| compound | system | method | remark | effective migration barrier over 10 Å, measured from the lowest site [eV] |
|---|---|---|---|---|
| extra gallium atom in phosphosilicate glass with a 1:8 P-to-Si ratio | q = +1, mean over supercells | HSE06 on r2SCAN geometries | not checked against measurements; the glass is a bond-switching model | 1.04 |
| amorphous Ta2O5 with one added Mo atom | q = +5, mean over supercells | DD-PBE0 on r2SCAN geometries | not checked against measurements; a learned potential made the glass; a saddle is unconfirmed; a lower path may be missing | 4.04 |
| single Cu interstitial in densified amorphous SiO2 | q = 0, mean over supercells | r²SCAN | not checked against measurements; the glass is a bond-switching model | 0.99 |
| an extra Cd atom in amorphous InGaZnO4 | charge +2, mean over cells | PBEsol on r2SCAN geometries | not checked against measurements; a learned potential made the glass; a lower path may be missing | 2.68 |
| excess Ru atom dissolved in OSG (SiCOH) with 1 methyl : 3 Si | q = 0, mean over supercells | r2SCAN+rVV10 on r2SCAN geometries | not checked against measurements; the glass is a bond-switching model; a saddle is unconfirmed; a lower path may be missing | 2.32 |
| amorphous HfSiO4 with one added Ir atom | q = 0, mean over supercells | HSE06 on r2SCAN geometries | not checked against measurements; a learned potential made the glass | 2.19 |
| Ge-atom interstitial in amorphous SiCN:H film material with hydrogen concentration of 39 at.% | q = 0, mean over supercells | HSE06 on r2SCAN geometries | not checked against measurements; the glass is a bond-switching model; a lower path may be missing | 3.02 |
| interstitial metal atom, Co, in a-SiN:H with hydrogen concentration of 20 at.% | q = +1, mean over supercells | r²SCAN | not checked against measurements; the glass is a bond-switching model | 1.60 |
| amorphous Ga2O3 with one added Li atom | q = +1, mean over supercells | DD-PBE0 on r2SCAN geometries | not checked against measurements; a learned potential made the glass | 1.95 |
| additional sodium atom in an amorphous Si-rich SiN:H matrix with 13 atomic percent hydrogen | q = +1, mean over supercells | PBEsol on r2SCAN geometries | not checked against measurements; the glass is a bond-switching model; a lower path may be missing | 2.15 |
| interstitial In in a-C:H (36 at.% H) | q = +1, mean over supercells | DD-PBE0 on r2SCAN geometries | not checked against measurements; the glass is a bond-switching model | 1.76 |
| amorphous Zn2SiO4 with one added Na atom | q = +1, mean over supercells | DD-PBE0 on r2SCAN geometries | not checked against measurements; a learned potential made the glass; may be too low, as a lower state was found | 1.98 |
| amorphous Si2N2O with one added Cu atom | q = 0, mean over supercells | r2SCAN+rVV10 on r2SCAN geometries | not checked against measurements; a learned potential made the glass; charge or spin leaves the guest in some cells; an electronic state is unsure; the guest binds to a flaw of the glass in some cells | 1.86 |
| amorphous GeO2 with one added K atom | q = +1, mean over supercells | PBEsol on r2SCAN geometries | not checked against measurements; a learned potential made the glass | 0.49 |
| single Cu impurity atom in glassy SiOₓ with x = 1.5 | q = 0, mean over supercells | DD-PBE0 on r2SCAN geometries | not checked against measurements; the glass is a bond-switching model | 1.24 |
| amorphous Na2Si2O5 with one added Ag atom | q = +1, mean over supercells | r²SCAN | not checked against measurements; a learned potential made the glass | 1.11 |
| an extra Ru atom in amorphous Ga2O3 | charge +3, mean over cells | HSE06 on r2SCAN geometries | not checked against measurements; a learned potential made the glass; a saddle is unconfirmed; a lower path may be missing | 4.62 |
| amorphous Al2SiO5 with one added Ru atom | q = +1, mean over supercells | r2SCAN+rVV10 on r2SCAN geometries | not checked against measurements; a learned potential made the glass | 1.96 |
| amorphous Hf2Si2O5N2 with one added Cu atom | q = +1, mean over supercells | r2SCAN+rVV10 on r2SCAN geometries | not checked against measurements; a learned potential made the glass | 1.63 |
| Co-atom interstitial in amorphous SiCN:H film material with hydrogen concentration of 39 at.% | q = 0, mean over supercells | r²SCAN | not checked against measurements; the glass is a bond-switching model | 1.88 |
| amorphous TiO2 with one added La atom | q = +3, mean over supercells | DD-PBE0 on r2SCAN geometries | not checked against measurements; a learned potential made the glass; a lower path may be missing | 4.42 |
| amorphous In2O3 with one added Al atom | q = +3, mean over supercells | r2SCAN+rVV10 on r2SCAN geometries | not checked against measurements; a learned potential made the glass | 3.16 |
| amorphous CaMgSi2O6 with one added K atom | q = 0, mean over supercells | r2SCAN+rVV10 on r2SCAN geometries | not checked against measurements; a learned potential made the glass; charge or spin leaves the guest in some cells | 2.39 |
| an extra Y atom in hydrogenated amorphous silicon carbonitride (SiCN:H) with 39% H | charge +1, mean over cells | r2SCAN+rVV10 on r2SCAN geometries | not checked against measurements; the glass is a bond-switching model; a lower path may be missing | 3.70 |